- infinite-layer LaNiO2: DFT-r2SCAN (remark: doubtful; without LO-TO splitting) top zone-centre optical mode 546 1/cm
- Ti3Co2Ga (space group P4/mmm): MACE-MPA-0 (machine-learned potential) V/N 14.1 Å³/atom
- WMoSi2C4 (space group P3m1): PET-OMat-S (machine-learned potential) V/N 11.6 Å³/atom
- Ga3Al2BAs6 (space group No. 156): PET-OMat-S (machine-learned potential) (remark: without LO-TO splitting) top zone-centre optical mode 614 1/cm
- Mn5Fe3 (space group No. 155): DFT-r2SCAN (remark: doubtful: the cells may be in different spin or electronic states, so their differences needn't come from the stated change) heat of formation 0.09 eV per atom
- MgZnSSe (space group No. 25), +1% biaxial strain in the (001) plane: DFT-HSE06 calculated direct band gap 3.136 eV, strain energy 0.869 meV per atom, average in-plane normal stress (+ tensile, − compressive) 0.661 GPa
- BaSr2Ti3O9 (space group No. 123): DFT-HSE06 crystal density 5.504 g/cm3, average nearest-neighbour interatomic distance 2.113 Å, a-axis lattice constant 3.923 Å, unit-cell parameter c 11.77 Å, mean distance d_avg of the 6 nearest atoms from the Ti site 1.961 Å
- Sc4Zn3AgSn4 (space group No. 44): DFT-PBEsol (remark: without LO-TO splitting) top zone-centre optical mode 232 1/cm
- KNaCdS2 (space group No. 119): DFT-r2SCAN (remark: without LO-TO splitting) top zone-centre optical mode 296 1/cm
- BaSr2FeO5 (space group No. 71): DFT-PBEsol (remark: doubtful) Hill shear modulus 57.56 GPa, VRH Young's modulus 147.5 GPa, Poisson's ratio (Voigt–Reuss–Hill average) 0.281, polycrystalline longitudinal sound velocity 5.682 km/s, v_t (polycrystal) 3.134 km/s, Debye temperature from elastic constants 430.2 K
- KSrPdAg (space group No. 38): HSE03 calculated electronic band gap 0.00 eV
- CuGePS (space group No. 160): HSEsol calculated electronic band gap 0.61 eV
- Ba2Au3Ga (space group Pmm2): PET-OMAD-S (machine-learned potential) V/N 27.3 Å³/atom
- AlSeI (space group No. 12): DD-r²SCANH calculated electronic band gap 3.85 eV
- Rb2InAlS4 (space group No. 10): DFT-r2SCAN heat of formation -1.21 eV per atom
- Rb2AuI (space group No. 63): r²SCAN+SOC heat of formation -1.03 eV per atom
- PdAg (space group P-6m2): DFT-PBEsol average DOS within approximately ±0.2 eV of the Fermi level 0.472 states/eV per atom, mean Fermi velocity ⟨v_F⟩ 6.797 10⁵ m/s, Hill shear modulus 54.23 GPa, VRH Young's modulus 146.1 GPa, C11 247.3 GPa, C12 126.1 GPa
- Mg5S2SeTe2 (space group No. 160): PET-OMat-S (machine-learned potential) (remark: without LO-TO splitting) top zone-centre optical mode 364 1/cm
- OsPt2 (space group P-3m1): DFT-PBEsol crystal density 21.97 g/cm3, average nearest-neighbour interatomic distance 2.696 Å, a-axis lattice constant 2.749 Å, unit-cell parameter c 6.705 Å, mean distance d_avg of the 12 nearest atoms from the Os site 2.722 Å
- NiAgCu3Al2 (space group No. 8): r²SCAN+rVV10 (remark: doubtful: the cell and its end members may not have kept one structure) alloy formation enthalpy from the C2/m parent compounds Ag2Cu3Al2 and Ni2Cu3Al2 19.74 meV per atom
- LiRh2Ge (space group Fm-3m): DFT-HSE06 V/N 12.4 Å³/atom
- HfSn2PtS8 (space group No. 12): DFT-r2SCAN V/N 22.8 Å³/atom
- YZnNS (space group R-3m): DFT (LDA) (remark: doubtful: it includes the strain energy of another functional's geometry) heat of formation -1.06 eV per atom
- YZr2Au (space group No. 99): SCAN heat of formation -0.46 eV per atom